Simulation summary

substitutional Sn on the W site in amorphous Ni₅₅W₄₅, mean across local environments, one per site; DFT-r2SCAN (remark: this method missed its lab check; a learned potential made the glass; only 1 site gave a value; sites were chosen for an easy hop of the host's atom); ΔQ relative to W self-diffusion (ΔE_m − E_b, vacancy mechanism, E_b > 0 for attraction): -1.44 eV